Calculated properties

SevenNet-l3i5 (machine-learned potential) gives SnCa3F2 (#63) (remark: without LO-TO splitting) a highest Γ-point phonon frequency of 304 1/cm.
HSE06 hybrid DFT predicts that Al2SiSe (#166) (remark: without LO-TO splitting) has a highest Γ-point phonon frequency of 317 1/cm.
DFT (PBEsol) predicts that GaAlPAs (Pmm2) (remark: without LO-TO splitting) has a highest Γ-point phonon frequency of 422 1/cm.
DFT (PBEsol) gives ZnPt2 (#227) (remark: without LO-TO splitting) a highest Γ-point phonon frequency of 285 1/cm.
PET-OMat-S (machine-learned potential) predicts that GaNiPtMn (#216) (remark: without LO-TO splitting) has a highest Γ-point phonon frequency of 217 1/cm.
DFT (PBEsol) predicts that Pd4Pt3Fe4Mn (#47) (remark: not the ground state; doubtful: it relaxed to a cell whose proportions differ from the given one's by over 8%; without LO-TO splitting) has a highest Γ-point phonon frequency of 256 1/cm.
HSE06+D3(BJ) predicts that C6F8O4 (#2) (at 3 GPa) (remark: without LO-TO splitting) has a highest Γ-point phonon frequency of 1876 1/cm.
SevenNet-0 (machine-learned potential) predicts that RuPtNi2Ge2 (P4mm) (remark: without LO-TO splitting) has a highest Γ-point phonon frequency of 297 1/cm.